Computed values

* SSeW, freestanding sheet, +3% uniaxial strain in its plane, at right angles to a shortest lattice vector, other dimensions held: RPBE ionisation energy 5.27 eV
* Cl2FeGaO2, freestanding sheet: PBE+U (remark: doubtful) ionisation energy 7.51 eV
* BiIO, freestanding sheet, +3% uniaxial strain along a shortest lattice vector: RPBE ionisation energy 6.09 eV
* YTe2I2, sheet: hybrid DFT (HSE06) ionisation energy 6.11 eV